First-principles data

copper indium zirconium sulfide CuInZrS3 (space group P21/m); r²SCAN shifted to the HSE06 gap; calculated absorption edge offset above Eg: 0.46 eV; lowest photon energy with direct absorption coefficient α_dir ≥ 10 μm⁻¹: 2.60 eV; coefficient of direct absorption for 589 nm light: 4.6 per μm; theoretical maximum power conversion efficiency of a 0.5 μm thick solar cell from direct absorption: 19.7 %
SrIrVO6 (space group C2); r²SCAN shifted to the HSE06 gap; calculated absorption edge offset above Eg: 0.01 eV; lowest photon energy with direct absorption coefficient α_dir ≥ 10 μm⁻¹: 2.23 eV; coefficient of direct absorption for 589 nm light: 5.1 per μm; theoretical maximum power conversion efficiency of a 0.5 μm thick solar cell from direct absorption: 25.1 %
Cu2MgSnSe4 (space group I-42m); r²SCAN shifted to the HSE06 gap; calculated absorption edge offset above Eg: 0.02 eV; lowest photon energy with direct absorption coefficient α_dir ≥ 10 μm⁻¹: 1.85 eV; coefficient of direct absorption for 589 nm light: 22 per μm; theoretical maximum power conversion efficiency of a 0.5 μm thick solar cell from direct absorption: 30.3 %
CuMgScS3 (space group P21/m); r²SCAN shifted to the HSE06 gap; calculated absorption edge offset above Eg: 1.04 eV; lowest photon energy with direct absorption coefficient α_dir ≥ 10 μm⁻¹: 3.18 eV; coefficient of direct absorption for 589 nm light: 0.091 per μm; theoretical maximum power conversion efficiency of a 0.5 μm thick solar cell from direct absorption: 8.9 %
francium lithium cadmium selenide FrLiCdSe2 (space group I-4m2); r²SCAN+rVV10 shifted to the HSE06 gap; calculated absorption edge offset above Eg: 0.06 eV; lowest photon energy with direct absorption coefficient α_dir ≥ 10 μm⁻¹: 3.64 eV; coefficient of direct absorption for 589 nm light: 0.00 per μm; theoretical maximum power conversion efficiency of a 0.5 μm thick solar cell from direct absorption: 11.8 %
BaSbP2O8 (space group P-3); r²SCAN shifted to the HSE06 gap; calculated absorption edge offset above Eg: 0.20 eV; lowest photon energy with direct absorption coefficient α_dir ≥ 10 μm⁻¹: 3.96 eV; coefficient of direct absorption for 589 nm light: 0.00 per μm; theoretical maximum power conversion efficiency of a 0.5 μm thick solar cell from direct absorption: 2.3 %
BaSr2Bi2 intermetallic (space group P-3m1); r²SCAN+rVV10 shifted to the HSE06 gap; calculated absorption edge offset above Eg: 0.25 eV; lowest photon energy with direct absorption coefficient α_dir ≥ 10 μm⁻¹: 1.95 eV; coefficient of direct absorption for 589 nm light: 26 per μm; theoretical maximum power conversion efficiency of a 0.5 μm thick solar cell from direct absorption: 27.2 %
thallium bismuth plutonium sulfide Tl2BiPuS4 (space group P2/m); r²SCAN+rVV10 shifted to the HSE06 gap; calculated absorption edge offset above Eg: 0.34 eV; lowest photon energy with direct absorption coefficient α_dir ≥ 10 μm⁻¹: 2.87 eV; coefficient of direct absorption for 589 nm light: 1.1 per μm; theoretical maximum power conversion efficiency of a 0.5 μm thick solar cell from direct absorption: 19.7 %
Gd2Rb2TeS3 (space group P3m1); r²SCAN+rVV10 shifted to the HSE06 gap; calculated absorption edge offset above Eg: 0.68 eV; lowest photon energy with direct absorption coefficient α_dir ≥ 10 μm⁻¹: 2.66 eV; coefficient of direct absorption for 589 nm light: 0.31 per μm; theoretical maximum power conversion efficiency of a 0.5 μm thick solar cell from direct absorption: 13.6 %
silver tungsten chloride AgWCl6 (space group P-1); r²SCAN+U+rVV10 shifted to the HSE06 gap; calculated absorption edge offset above Eg: 0.36 eV; lowest photon energy with direct absorption coefficient α_dir ≥ 10 μm⁻¹: 1.86 eV; coefficient of direct absorption for 589 nm light: 13 per μm; theoretical maximum power conversion efficiency of a 0.5 μm thick solar cell from direct absorption: 18.2 %
silver magnesium neptunium sulfide Ag2MgNpS4 (space group P2/m); r²SCAN shifted to the HSE06 gap; calculated absorption edge offset above Eg: 0.19 eV; lowest photon energy with direct absorption coefficient α_dir ≥ 10 μm⁻¹: 2.39 eV; coefficient of direct absorption for 589 nm light: 2.7 per μm; theoretical maximum power conversion efficiency of a 0.5 μm thick solar cell from direct absorption: 20.5 %
As2SeS2 (space group R-3m); r²SCAN+rVV10 shifted to the HSE06 gap; calculated absorption edge offset above Eg: 0.15 eV; lowest photon energy with direct absorption coefficient α_dir ≥ 10 μm⁻¹: 1.57 eV; coefficient of direct absorption for 589 nm light: 44 per μm; theoretical maximum power conversion efficiency of a 0.5 μm thick solar cell from direct absorption: 28.8 %
Fe3(SO4)4·2H2O (space group P21/c); r²SCAN+U shifted to the HSE06 gap; calculated absorption edge offset above Eg: 0.00 eV; lowest photon energy with direct absorption coefficient α_dir ≥ 10 μm⁻¹: 3.22 eV; coefficient of direct absorption for 589 nm light: 1.2 per μm; theoretical maximum power conversion efficiency of a 0.5 μm thick solar cell from direct absorption: 8.1 %
rubidium gold thorium telluride RbAuThTe3 (space group Cmcm); r²SCAN+rVV10 shifted to the HSE06 gap; calculated absorption edge offset above Eg: 0.47 eV; lowest photon energy with direct absorption coefficient α_dir ≥ 10 μm⁻¹: 2.66 eV; coefficient of direct absorption for 589 nm light: 2.2 per μm; theoretical maximum power conversion efficiency of a 0.5 μm thick solar cell from direct absorption: 19.8 %
VCs2TeSe2 (space group C2/m); r²SCAN+rVV10 shifted to the HSE06 gap; calculated absorption edge offset above Eg: 0.17 eV; lowest photon energy with direct absorption coefficient α_dir ≥ 10 μm⁻¹: 2.71 eV; coefficient of direct absorption for 589 nm light: 0.13 per μm; theoretical maximum power conversion efficiency of a 0.5 μm thick solar cell from direct absorption: 13.4 %
lanthanum copper scandium selenide La2CuScSe5 (space group Cmc21); r²SCAN shifted to the HSE06 gap; calculated absorption edge offset above Eg: 0.42 eV; lowest photon energy with direct absorption coefficient α_dir ≥ 10 μm⁻¹: 2.61 eV; coefficient of direct absorption for 589 nm light: 6.7 per μm; theoretical maximum power conversion efficiency of a 0.5 μm thick solar cell from direct absorption: 20.7 %